First-principles data

We ran DFT-PBEsol on interstitial H in Hf3Cu4Si2 (P-62m) and found that its binding energy of one added H atom is 0.14 eV, its volume that one added H atom takes up is 1.8 Å³ and its change of the cell's net moment with one H atom added is 0.00 μB.

We ran r2SCAN+rVV10 on the (10-17) surface of Zn3In2Te6 (R3) and found that its surface energy is 0.5 J/m².

We ran DFT-PBEsol on the (112̄2) face of AlIr₃Pr₂ (P6₃/mmc, No. 194) and found that its work function is 3.6 eV.

When the (110) face of AuBi₃O₆ (P2/m, No. 10) is calculated with DFT-r2SCAN, the surface energy is 0.4 J/m².

We ran DFT-r2SCAN on Nb₇CuLi₂₄O₂₈ (P1, No. 1) and found that its volume is 10 Å³ per atom.

When monoclinic lithium metatitanate is calculated with DFT-HSE06, the calculated least direct gap is 4.95 eV.

We ran r2SCAN+rVV10 on Ag₈Hg₄Ge₃NbTe₈S₈ (C2, No. 5) and found that its volume is 27 Å³ per atom.

We ran HSE06+D3 on AlSb₁₅Br₄₈ (Cm, No. 8) and found that its calculated band gap is 3.2 eV.

We ran DFT-PBEsol on the (105) face of Sn₂Rh₂Ba (I4/mmm, No. 139) and found that its surface energy is 0.9 J/m².

We ran DFT-r2SCAN on MoNiP8 (P-31c) and found that its bulk modulus is 145 GPa.

When strontium zirconium selenide (Pnma, No. 62) is calculated with r2SCAN+rVV10, the calculated band gap is 0.4 eV.

When a neutral missing O atom in Sr₆CdZrB₆O₁₈ (R3̄, No. 148) (O-rich limit) is calculated with DFT-r2SCAN, the defect formation energy is 5.8 eV.

We ran r2SCAN+rVV10 on Nd5AgSe8 (I-4) (remark: 4f moments left out) and found that its net moment is 0.0 μB per atom.

When Sr2AuP (R-3m) is calculated with r2SCAN+rVV10, the shear modulus is 21 GPa and the Young's modulus is 52 GPa.

We ran the study of a molecule's splitting in DFT (r2SCAN, on a path from the gas that only a learned potential relaxed) on the (211) face of GaPtZr₄ (I422, No. 97) (remark: on the ZrPt side of (211)) and found that its barrier to splitting gaseous H2O in r2SCAN is 0.00 eV.

When Sn₂InI₅ (I4/mcm, No. 140) is calculated with DFT-r2SCAN, the volume is 39 Å³ per atom.